{"compound": "GaTi₂Sb₃", "space_group": "P-4m2, tetragonal", "method": "r2SCAN", "ΔEf [eV atom⁻¹]": -0.4}
{"compound": "Rh₃La₂Si₅", "space_group": "Ibam, orthorhombic", "method": "r2SCAN", "ΔEf [eV atom⁻¹]": -1.0}
{"compound": "antifluorite Mg₂Ge", "space_group": "Fm-3m, cubic", "method": "r2SCAN", "ΔEf [eV atom⁻¹]": -0.4, "measured": "formation enthalpy -114 kJ/mol"}
{"compound": "InAsTe₃", "space_group": "Cm, monoclinic", "method": "r2SCAN+rVV10", "ΔEf [eV atom⁻¹]": -0.2}
{"compound": "C₂Te₂F₆", "space_group": "P2₁/c, monoclinic", "method": "r2SCAN+rVV10", "ΔEf [eV atom⁻¹]": -1.3}
{"compound": "huntite-type TbGa₃B₄O₁₂", "method": "HSE06", "ΔEf [eV atom⁻¹]": -2.5}
{"compound": "Cu₅CsS₃", "space_group": "Pmma, orthorhombic", "method": "r2SCAN", "ΔEf [eV atom⁻¹]": -0.5}
{"compound": "Li8Hg", "space_group": "I4/mmm", "method": "r2SCAN", "ΔEf [eV atom⁻¹]": -0.1}
{"compound": "BiCs₂Sb₂", "space_group": "Fmmm, orthorhombic", "method": "r2SCAN+rVV10", "ΔEf [eV atom⁻¹]": -0.5}
{"compound": "pyrochlore Sn₂Tm₂O₇", "method": "r2SCAN", "ΔEf [eV atom⁻¹]": -2.9}
{"compound": "NaFe(TeO3)2", "space_group": "Pbca", "method": "r2SCAN+U", "ΔEf [eV atom⁻¹]": -1.5}
{"compound": "InBa₂", "space_group": "Pnma, orthorhombic", "method": "r2SCAN+rVV10", "ΔEf [eV atom⁻¹]": -0.4}
{"compound": "NiIrO4", "space_group": "Cmmm", "method": "r2SCAN+U", "ΔEf [eV atom⁻¹]": -1.0}
{"compound": "tetragonal TiPbO₃", "method": "B3LYP", "ΔEf [eV atom⁻¹]": -2.5, "measured": "formation enthalpy -286.5 kcal/mol (distorted CaTiO3 type, 298 K)"}
{"compound": "Pd₁₃Li₃", "space_group": "Amm2, orthorhombic", "method": "r2SCAN", "ΔEf [eV atom⁻¹]": -0.2}
{"compound": "MoAs₂O₇", "space_group": "P2₁/c, monoclinic", "method": "r2SCAN+U+rVV10", "ΔEf [eV atom⁻¹]": -1.5}